Calculations on RbCeSnSe4 (space group P4/nbm, no. 125) with r2SCAN yield a formation energy of -1.29 eV per atom.